Computed values

Within harmonic transition-state theory on RPBE//rev-vdW-DF2, the reaction AlI* → Al* + I* on Al-terminated D023-ZrAl3(110) is found to have a log10 kf(200 °C) in s⁻¹ of 9.8, a log10 kf(300 °C) in s⁻¹ of 10.2, a log10 kf(400 °C) in s⁻¹ of 10.6, a log10(k_rev/s⁻¹) at 300 °C, per site at unit coverages of 6.9 and a log10 of the probability of reaction per surface impingement from the gas at 300 °C of 0.0. the reaction CH2CHCHCH2* + O* → CH2CHCHCH* + OH* on Ir(100) was studied in harmonic transition-state theory on RPBE//rev-vdW-DF2, where its log10 k_fwd (s⁻¹ per site, unit coverages) at 200 °C equals 2.5, its log10 k_fwd (s⁻¹ per site, unit coverages) at 300 °C equals 4.2, its log10 k_fwd (s⁻¹ per site, unit coverages) at 400 °C equals 5.4 and its log10(k_rev/s⁻¹) at 300 °C, per site at unit coverages equals 2.4. Within harmonic transition-state theory on r2SCAN+rVV10//rev-vdW-DF2, the elementary step CH3CH(CH3)OH* → CH3CH(CH2)OH* + H* on CH3-covered Ru(0001) with 5.9 preadsorbed CH3 per nm² (1.02 nm² cell) (remark: the same calculation in rev-vdW-DF2 missed its lab check on clean surfaces' barriers; may be too fast, as any rise to the separated fragments isn't counted) is found to have a log10 kf(200 °C) in s⁻¹ of 3.6, a log10 kf(300 °C) in s⁻¹ of 5.0 and a log10 kf(400 °C) in s⁻¹ of 6.0. CH2C(CH)NH* → CH2C(CH)N* + H* on θ-CuAl2(101) (Al/Cu-terminated) was studied in harmonic transition-state theory on r2SCAN+rVV10//rev-vdW-DF2 (remark: the same calculation in rev-vdW-DF2 missed its lab check on barriers; a pose that displaces a surface atom is lower), where its log10 kf(200 °C) in s⁻¹ equals 3.2, its log10 kf(300 °C) in s⁻¹ equals 4.9 and its log10 kf(400 °C) in s⁻¹ equals 6.1. Within harmonic transition-state theory on optB88-vdW//rev-vdW-DF2, the Co(CH2CHCH2)(CO)3* → Co(CH2CHCH2)(CO)2* + CO* step on a mixed Co/Si-terminated CoSi(100) slab carrying 5.1 co-adsorbed I per nm² (1.56 nm² cell) (remark: the same calculation in rev-vdW-DF2 missed its lab check on clean surfaces' barriers; may be too fast, as any rise to the separated fragments isn't counted) is found to have a log10 kf(200 °C) in s⁻¹ of -7.8, a log10 kf(300 °C) in s⁻¹ of -4.6, a log10 kf(400 °C) in s⁻¹ of -2.4 and a log10 of the unblocked reaction probability per gas-surface encounter at 300 °C (no blocking by the layer) of -17.5. the dissociation of adsorbed SiBr3Cl into adsorbed SiBr3 and adsorbed Cl on the Si-terminated (021) surface of ZrSi2 (c < a < b setting) was studied in harmonic transition-state theory on RPBE//rev-vdW-DF2 (remark: DFT didn't follow the whole path; the reactant is unbound in this method, so this means little), where its log10 kf(200 °C) in s⁻¹ equals 7.0, its log10 kf(300 °C) in s⁻¹ equals 8.0 and its log10 kf(400 °C) in s⁻¹ equals 8.6. Within harmonic transition-state theory on rev-vdW-DF2, the reaction ScBr3(a) + H(a) → ScBr2(a) + HBr(a) on Sc/Si-terminated (010) ScSi (axis setting c < a < b) (remark: this method missed its lab check on barriers; the path's real top is probably higher; probably too high; only an estimate, as no saddle converged) is found to have a log10 k_fwd (s⁻¹ per site, unit coverages) at 200 °C of -19.4, a log10 k_fwd (s⁻¹ per site, unit coverages) at 300 °C of -13.4 and a log10 k_fwd (s⁻¹ per site, unit coverages) at 400 °C of -9.2. the reaction Si3H8* → SiH3SiHSiH3* + H* on Si-terminated tetragonal WSi2(112) precovered with 4.0 N(CH3)2 per nm² (1.24 nm² cell) was studied in harmonic transition-state theory on rev-vdW-DF2 (remark: this method missed its lab check on clean surfaces' barriers), where its log10 kf(200 °C) in s⁻¹ equals -0.8, its log10 kf(300 °C) in s⁻¹ equals 1.2, its log10 kf(400 °C) in s⁻¹ equals 2.6, its log10(k_rev/s⁻¹) at 300 °C, per site at unit coverages equals 0.9 and its log10 of the unblocked reaction probability per gas-surface encounter at 300 °C (no blocking by the layer) equals -12.0.